DFT results

HSE06 predicts that C_Si near the interface of 4H-SiC(11-20) capped with nitrided SiO2 (0.9 Å into the 4H-SiC from interface 1, at a site bonded to 1 C + 2 N + 1 O) (remark: one site in one model) has a total spin magnetisation in charge state +2 of 0.00 Bohr magnetons, a C–O bond length, the shortest bond of the C atom, in charge state +2 of 1.329 Å and an intrinsic atomic orbital charge, C atom, q = +2 of 0.55 e.

HSE06 predicts that an As vacancy near the heterointerface of Al0.25Ga0.75As grown pseudomorphically on GaAs(001) (3.5 Å from the interface 1 plane, in GaAs, coordinated to 4 Ga) (remark: one site in one model; the defect moves or rebonds away from this site) has a total spin magnetisation in charge state -3 of 0.00 Bohr magnetons and a d(Ga–Ga), shortest across the vacancy in the -3 charge state of 2.41 Å.

HSE06 predicts that a near-interface H interstitial at coherently strained Al0.5Ga0.5N on GaN(0001) (N-face (000-1) GaN against Al0.5Ga0.5N, interface 2, 5.1 Å into the GaN, neighbours 1 N (charge +1) or 3 Ga (charge -1)) (remark: one site in one model; its depth differs with its charge) has a total spin magnetisation in charge state +1 of 0.00 Bohr magnetons, a H–N bond length, the shortest bond of the H atom, in charge state +1 of 1.005 Å and an intrinsic atomic orbital charge, H atom, q = +1 of 0.24 e.

HSE06 gives an H atom in an interstitial position near the boundary between orthorhombic HfO2(100) and amorphous SiO2 (at a depth of 4.0 Å inside orthorhombic HfO2 measured from interface 2, with 1 O bond(s) in the +1 charge state and 3 Hf bond(s) in the -1 charge state) (remark: one site in one model) a total spin magnetisation in charge state -1 of 0.00 Bohr magnetons, a H–Hf bond length, the shortest bond of the H atom, in charge state -1 of 1.984 Å and an intrinsic atomic orbital charge, H atom, q = -1 of -0.25 e.

HSE06 gives an N vacancy near the interface of SiO2 on Si3N4 (model 2) (1.2 Å into the amorphous Si3N4 from interface 2, at a site bonded to 3 Si) (remark: one site in one model; the defect moves or rebonds away from this site) a total spin magnetisation in charge state +1 of 0.00 Bohr magnetons and a d(Si–Si), shortest across the vacancy in the +1 charge state of 2.80 Å.

HSE06 gives an O vacancy with added N near the interface of amorphous Al2O3 on bixbyite In2O3(001) (2.4 Å into the bixbyite In2O3 from interface 1) (remark: one site in one model; the defect moves or rebonds away from this site) a total spin magnetisation in charge state +4 of 1 Bohr magnetons, a N–O bond length, the shortest bond of the N atom, in charge state +4 of 1.322 Å, an intrinsic atomic orbital charge, N atom, q = +4 of 0.11 e and a Hirshfeld spin on the main spin-bearing atom, N, q = +4 of 0.51 Bohr magnetons.

HSE06 predicts that V_O near the orthorhombic HfO2(100)/amorphous Al2O3 interface (3-coordinated site (all Al) in amorphous Al2O3, 3.9 Å away from interface 2) (remark: one site in one model) has a total spin magnetisation in charge state +2 of 0.00 Bohr magnetons and a d(Al–Al), shortest across the vacancy in the +2 charge state of 3.07 Å.

rev-vdW-DF2 on r2SCAN+rVV10 geometries predicts that single Br atom on free-standing 1H-MoS2 (monolayer), O_S substitutional defect on the upper face (arriving from the lower side, at its landing site) has a magnetic moment from the integrated net spin density of 1 Bohr magnetons.